Calculated properties

DFT (PBEsol) run on P substituting for Ru at the coincidence interface of RuAl(110) with Ta-terminated WC-type TaN(0001), one solute atom per 1.51 nm², matched at 6:10 surface cells, rotated by 24.7°, TaN strained by 1.6% and -0.5% (remark: not checked against measurements; an idealized interface, with no sites tried inside the TaN; a lower, rearranged form isn't counted) finished: energy of the solute at its most stable segregation site minus that on a substitutional site in bulk RuAl = -0.94 eV
RPBE run on substitutional Ge on the Ru site at the Σ3 (111)[1-10] symmetric tilt grain boundary of CsCl-type RuAl, one segregated atom for every 0.62 nm² of boundary (remark: not checked against measurements) finished: energy of the solute at its most stable segregation site minus that on a substitutional site in bulk RuAl = -0.89 eV